{"formula": "TaNb₃Mo₂C₃", "sg": "P3m1, No. 156", "xc": "GGA-PBEsol", "intrinsic resistivity at 300 K [μΩ·cm]": 22.6}
{"formula": "Y₂PtCuAl₄", "sg": "Amm2, No. 38", "case": "on the lattice of Sc2PtCuAl4", "xc": "r²SCAN", "intrinsic resistivity at 300 K [μΩ·cm]": 20.3}
{"formula": "Sc₃RuAg₂", "sg": "P4/mmm, No. 123", "case": "on the lattice of Sc3RuPt2", "xc": "r²SCAN", "intrinsic resistivity at 300 K [μΩ·cm]": 11.6}
{"formula": "La₂CuSi₃", "sg": "P6̄m2, No. 187", "case": "on the lattice of La2AgSi3", "xc": "GGA-PBEsol", "intrinsic resistivity at 300 K [μΩ·cm]": 46.3}
{"formula": "HfZr₂Al", "sg": "P4/mmm, No. 123", "xc": "GGA-PBEsol", "intrinsic resistivity at 300 K [μΩ·cm]": 31.7}
{"formula": "Ti7VC4", "sg": "R3m", "xc": "GGA-PBEsol", "remark": "doubtful", "intrinsic resistivity at 300 K [μΩ·cm]": 59.2}
{"formula": "PtNiCu2", "sg": "I4/mmm", "xc": "GGA-PBEsol", "intrinsic resistivity at 300 K [μΩ·cm]": 6.7}
{"formula": "Ti₃ZnB₄", "sg": "Pmmm, No. 47", "xc": "r²SCAN", "intrinsic resistivity at 300 K [μΩ·cm]": 17.0}
{"formula": "ScAl₂", "sg": "P6₃/mmc, No. 194", "xc": "r²SCAN", "intrinsic resistivity at 300 K [μΩ·cm]": 16.3}
{"formula": "TaNbNi₂", "sg": "P4/mmm, No. 123", "xc": "r²SCAN", "intrinsic resistivity at 300 K [μΩ·cm]": 16.4}
{"formula": "AuGeP₂", "sg": "I4̄2d, No. 122", "xc": "r²SCAN", "intrinsic resistivity at 300 K [μΩ·cm]": 49.9}
{"formula": "BaMg₄Ge₂Si", "sg": "P4/mmm, No. 123", "xc": "GGA-PBEsol", "remark": "doubtful", "intrinsic resistivity at 300 K [μΩ·cm]": 68.3}